We ran r2SCAN on hexagonal Sc3P2S in No. 194 and found that its density is 3.40 g/cm³, its energy above competing phases is 21 meV/atom, its cohesive energy is 5.51 eV/atom and its states at Fermi level is 0.25 per eV per atom.
We ran r2SCAN on orthorhombic LaNb2O6 in No. 62 and found that its density is 5.90 g/cm³, its energy above competing phases is 21 meV/atom, its cohesive energy is 6.94 eV/atom and its states at Fermi level is 0.17 per eV per atom.
We ran r2SCAN+rVV10 on trigonal SrSn2Sb2 in No. 164 and found that its density is 5.53 g/cm³, its cohesive energy is 3.34 eV/atom and its states at Fermi level is 0.049 per eV per atom.
We ran r2SCAN on tetragonal La2Sc2O in No. 123 and found that its density is 5.27 g/cm³, its energy above competing phases is 3 meV/atom, its cohesive energy is 5.03 eV/atom and its states at Fermi level is 0.65 per eV per atom.
When Li2InGa2Si2As in P3m1 is calculated with r2SCAN+rVV10, the density is 4.26 g/cm³, the energy above competing phases is 79 meV/atom and the cohesive energy is 3.33 eV/atom.
We ran vdW-DF-cx on rhombohedral MgSb2Te4 in No. 166 and found that its density is 5.94 g/cm³ and its energy above competing phases is 14 meV/atom.
We ran PBEsol on orthorhombic V2Mo2Fe2Si5 in No. 72 and found that its density is 6.67 g/cm³, its energy above competing phases is 75 meV/atom and its states at Fermi level is 0.74 per eV per atom.
We ran r2SCAN on WRe2C in P3m1 and found that its density is 18.64 g/cm³, its energy above competing phases is 89 meV/atom, its cohesive energy is 7.67 eV/atom and its states at Fermi level is 0.47 per eV per atom.